Computed values

When GaAl$_{2}$Sb$_{3}$ (space group I-4m2) is calculated with PBEsol, the elastic stiffness c44 is 37.36 GPa. We ran PET-OMat-S (machine-learned potential) on CdGeNAs (space group P3m1) and found that its elastic stiffness c44 is 18.37 GPa, its Poisson's ratio (Voigt–Reuss–Hill average) is 0.303, its longitudinal wave velocity of the polycrystalline aggregate is 4.329 km s⁻¹, its transverse acoustic velocity v$_{T}$ in polycrystalline form is 2.301 km s⁻¹ and its Debye temperature Θ$_{D}$ from the average sound velocity is 281.2 K. We ran MACE-MPA-0 (machine-learned potential) on BaMg$_{2}$Bi$_{2}$ (space group P-3m1) and found that its elastic stiffness c44 is 23.59 GPa, its Poisson's ratio (Voigt–Reuss–Hill average) is 0.256, its longitudinal wave velocity of the polycrystalline aggregate is 3.236 km s⁻¹, its transverse acoustic velocity v$_{T}$ in polycrystalline form is 1.854 km s⁻¹ and its Debye temperature Θ$_{D}$ from the average sound velocity is 188.1 K. We ran PET-OMat-S (machine-learned potential) on Al2AsP (space group P3m1) and found that its elastic stiffness c44 is 36.39 GPa, its Poisson's ratio (Voigt–Reuss–Hill average) is 0.257, its empirically estimated Vickers hardness is 6.538 GPa, its longitudinal wave velocity of the polycrystalline aggregate is 6.651 km s⁻¹, its transverse acoustic velocity v$_{T}$ in polycrystalline form is 3.803 km s⁻¹ and its Debye temperature Θ$_{D}$ from the average sound velocity is 447.8 K.